Compound & Space group & Case & Functional & Remark & Result \\
\hline
Rh8Co & I4/mmm & - & TM & doubtful: it includes the strain energy of another functional's geometry & formation energy 0.05 eV/atom \\
orthorhombic ordered CdS$_{0.25}$Se$_{0.75}$ & Pmm2 & - & HSE06 & - & calculated smallest direct gap 1.562 eV; hole mass (harmonic mean over directions) 0.317 m_e; shear modulus (Hill average) 17.07 GPa; Young's modulus (Hill average) 46.19 GPa; Poisson's ratio (Hill average) 0.353; longitudinal speed of sound in a polycrystal 3.761 km/s \\
V4ZnAlC2 & P-6m2 & +3% uniaxial strain along [1-100] & CHGNet 0.3.0 (machine-learned potential) & - & volume 12.2 Å³/atom \\
Mg2SnTe3 & P-3m1 & - & HSE06 & without LO-TO splitting & highest zone-center phonon 258 cm-1 \\
tetragonal Ta$_8$Ge & I4/mmm & on the lattice of Ta8In & r²SCAN & - & mean distance to the nearest neighbour 2.865 Å; mean distance from the Ge site to its 14 nearest neighbours 3.055 Å \\
triclinic C$_8$H$_{14}$O$_6$Te$_2$ & P$\bar{1}$ & - & OFR2 & doubtful: it includes the strain energy of another functional's geometry & formation energy -0.40 eV/atom \\
orthorhombic Nb$_2$RuIrO$_8$ & Imm2 & - & LDA & - & volume 10.9 Å³/atom \\
tetragonal FeNi$_9$Cu$_2$ & P4/mmm & -1.2% uniaxial strain along [001] & PBEsol+DMFT & - & largest lasting moment of a d shell in the paramagnet 2.486 μB; largest instantaneous moment of a d shell 2.722 μB \\
rhombohedral Mg$_2$NiGaO$_6$ & R3 & - & optB86b-vdW & doubtful: it includes the strain energy of another functional's geometry & formation energy -1.85 eV/atom \\
La2Te2S & R-3m & +3% biaxial strain in the (0001) plane & PBE0-1/3 & - & calculated band gap 2.99 eV \\
Sc6Ru4FeCo & P4/mmm & +1% uniaxial strain along [100] & HSE06 & doubtful: the cell isn't fully relaxed & calculated band gap 0.00 eV \\
tetragonal Mn$_2$RuZnC & P4/mmm & - & GGA-PBEsol & not the ground state; doubtful & density of states within about 0.2 eV of the Fermi level 0.841 states/eV per atom \\
hexagonal U$_2$Ni$_3$Al & P6$_3$/mmc & - & r²SCAN & - & magnetic moment 0.55 μB/atom \\
Pb2CSn & Ama2 & - & GGA-PBEsol & - & volume 25.3 Å³/atom \\
Nb3Pd & Pm-3n & - & HISS & without LO-TO splitting & highest zone-center phonon 314 cm-1 \\
tetragonal Ca$_3$In$_2$O$_6$ & I4/mmm & - & r²SCAN-L & - & median energy of the optical transitions 7.175 eV \\